Within r2SCAN+DMFT at 300 K with a fixed double counting, CrB2 (P63/mmc) (double counting: fixed, bands: r2scan, kelvin: 300) is found to have a magnetic ions' share of the states at the poorer edge of the gap by DMFT, taken as 0 if there is no gap or a wide band sets it of 0.00 %. ZrAsF (Pnma) was studied in r2SCAN+rVV10, where its volume equals 16.1 Å³/atom. Ba4Bi2O (I4mm) was studied in r2SCAN+rVV10, where its net moment equals 0.00 μB/atom. Mn7Rh8P (Pm-3m) was studied in r2SCAN+rVV10, where its energy of formation equals -0.49 eV/atom. Fe5Pd (Cmme) was studied in DFT-r2SCAN, where its theoretical band gap equals 0.00 eV. Ga3N2 (P-4m2) was studied in DFT-r2SCAN, where its density equals 6.05 g/cm³, its energy above competing phases equals 32 meV/atom, its cohesive energy equals 4.11 eV/atom and its states at Fermi level equals 0.04 per eV per atom. GeSrW4 (P2_1/m) was studied in DFT-r2SCAN, where its volume equals 20.9 Å³/atom. Bi2MnS6Sn (Pmn2_1) was studied in r2SCAN+rVV10, where its energy of formation equals -0.58 eV/atom. Within a search for other structures (r2SCAN, from learned potentials' guesses), Co3Mn (Fm-3m) is found to have a height above the crystal of the lowest other structure that a search finds of -30 meV per atom. Within r2SCAN+rVV10, TaPtTe3 (C2/m) is found to have an energy of formation of -0.42 eV/atom. The (10-1) surface of As2Se3 (P21/m) was studied in r2SCAN+D4, where its surface energy equals 0.19 J/m2. CuO6V2Zn (P1) was studied in r2SCAN+U, where its net moment equals 0.10 μB/atom. FeGeMgO6V (P1) was studied in r2SCAN+U, where its density equals 4.94 g/cm³ and its energy above competing phases equals 41 meV/atom. Within r2SCAN+U, MgVO2 (C2/m) is found to have an energy of formation of -2.58 eV/atom. Within DFT-r2SCAN, BeB2C4 (Cm) is found to have an energy of formation of -0.01 eV/atom. Within diffusion Monte Carlo on cohesion (with LDA's fixed nodes, against r2SCAN), AsCa3P (Pnma) is found to have a correction by diffusion Monte Carlo to the cohesive energy of -0.25 eV per atom. AsHfMg2 (P2/m) was studied in r2SCAN+rVV10, where its density equals 5.94 g/cm³, its energy above competing phases equals 91 meV/atom, its cohesive energy equals 3.85 eV/atom and its states at Fermi level equals 0.35 per eV per atom. Within DFT-r2SCAN, tritantalum pentanitride (C2/m) (no spin) is found to have a density of 9.89 g/cm³ and a cohesive energy of 7.17 eV/atom. Experiment gives Ta3N5 (Ti3O5 type, C2/m) a density of 10.04 g/cm³ (calculated from lattice constants, electron diffraction). Within r2SCAN+U, Cr2Nb3O10 (P4_2/mnm) is found to have a spin polarisation of a current along its best direction of 0.00 %, a largest altermagnetic splitting of 0.00 eV, a mean altermagnetic splitting of 0.000 eV and a lead of the best altermagnetic order over the best other of -0.7 meV per magnetic atom. Within DFT-r2SCAN, the (111) surface of Sr4Be3Si20 (Pm-3n) is found to have a surface energy of 0.95 J/m2. silicon(II) oxide (C222_1) was studied in DFT-r2SCAN, where its energy of formation equals -2.20 eV/atom. As measured, SiO (amorphous) has a formation enthalpy of -445.6 kJ/mol (298 K, recalculated from heats of solution; sublimed and condensed at 900 C, HF solution calorimetry). the Co3Mn2(01-12) surface (R-3m) was studied in DFT-r2SCAN, where its work function equals 3.71 eV. Within DFT-r2SCAN, AlCo3O6 (R3) is found to have a net moment of 0.00 μB/atom. FeHf2Nb (P4/nmm) was studied in DFT-r2SCAN, where its density equals 11.73 g/cm³, its cohesive energy equals 5.96 eV/atom and its states at Fermi level equals 0.941 per eV per atom. Within DFT-r2SCAN, Ba2Ru2ZnSb4 (P-4m2) is found to have an energy of formation of -0.56 eV/atom. Within AFQMC on cohesion (against r2SCAN), S4SrY2 (C2/m) is found to have a correction by AFQMC to the cohesive energy of 0.10 eV per atom. Within r2SCAN+rVV10, NaRu(OH)6 (R-3) is found to have a volume of 8.6 Å³/atom. Within r2SCAN+U, Cs2F8Ni3 (C2/m) (remark: the magnetic order is undecided) is found to have a net moment of 0.15 μB/atom. Within r2SCAN+rVV10, BrHMn2Te (I4mm) is found to have a net moment of 0.00 μB/atom. MnO13Te6 (R-3) was studied in r2SCAN+U, where its gain of a spin spiral over the lowest collinear order equals 0.0 meV per magnetic atom, its share of a twist's cost that competing couplings take away equals 0.00 %, its angle from collinear of the spiral's nearest spins that turn equals 0.00 ° and its twist of the spin spiral equals 0 ° per nm. Within DFT-r2SCAN, CoPb (P6_3/mmc) is found to have an energy of formation of 0.36 eV/atom. Within DFT-r2SCAN, CrTa3N6 (Ia-3) is found to have a volume of 11.3 Å³/atom.